## ZrAg₃KSe₄ (space group P4̄3m)
PBEsol+SOC results
volume: 29 Å³ per atom

## γ-triphosphorus pentanitride, at 16 gigapascals
r²SCAN results
remark: without LO-TO splitting
highest phonon wavenumber at q = 0 (without LO–TO splitting): 1229 cm^-1

## HfNb₃Ta₂C₆ (space group P3m1)
GGA-PBEsol results
frequency of the lowest Γ-point optical mode (negative values denote imaginary frequencies): 89.51 cm^-1
phonon contribution to the basal-plane electrical resistivity at room temperature: 22.64 μΩ·cm
c-axis ρ_e-ph at room temperature: 26.73 μΩ·cm
dimensionless electron–phonon coupling λ_el-ph: 0.687
300 K electron mean free path: 4.394 nm

## SbGa₃P₂As₂ (space group P3m1), at 4 gigapascals
GGA-PBEsol results
remark: without LO-TO splitting
highest phonon wavenumber at q = 0 (without LO–TO splitting): 375 cm^-1

## BiLi₂NaI₆ (space group R3), +3% (0001) biaxial strain, out-of-plane dimension fixed
GGA-PBEsol results
remark: without LO-TO splitting
highest phonon wavenumber at q = 0 (without LO–TO splitting): 197 cm^-1

## Pt₃TeSSe₄ (space group P3m1), under biaxial strain of +2% in the (0001) plane
LDA results
D(E) averaged from about 0.2 eV below to about 0.2 eV above E_F: 0.338 states/eV per atom

## Rb2InAlS4 (space group P2/m)
SevenNet-l3i5 (machine-learned potential) results
remark: without LO-TO splitting
highest phonon wavenumber at q = 0 (without LO–TO splitting): 293 cm^-1

## GaPtTi (space group P6₃/mmc)
r²SCAN results
frequency of the lowest Γ-point optical mode (negative values denote imaginary frequencies): 88.02 cm^-1

## TlPbTeBr (space group R3m)
GGA-PBEsol results
heat of formation: -0.6 eV atom⁻¹

## Hg₄S₂SeTe (space group Cm)
Stillinger-Weber (force field) results
remark: without LO-TO splitting
highest phonon wavenumber at q = 0 (without LO–TO splitting): 333 cm^-1

## Ge₂ZrTiO₈ (space group Cmm2), lattice fixed to that of Hf₂ZrTiO₈
HSE results
theoretical band-gap energy: 3.3 eV

## RbKAlF5 (space group Pmmm), +4.5% shear strain between [010] and [100]
r2SCAN+D3(BJ) results
frequency of the lowest Γ-point optical mode (negative values denote imaginary frequencies): 75.30 cm^-1
ε_∞ (isotropic average): 1.852
directionally averaged long-wavelength refractive index: 1.361